{"formula": "WMo₂VTe₈", "sg": "Pm, #6", "xc": "PBE+D3(BJ)", "cell length a [Å]": 6.319, "b lattice parameter [Å]": 3.470, "c lattice constant [Å]": 13.09, "crystal density [g/cm3]": 8.396, "average nearest-neighbour interatomic distance [Å]": 2.714, "lattice parameter β (conventional cell) [degrees]": 94.00}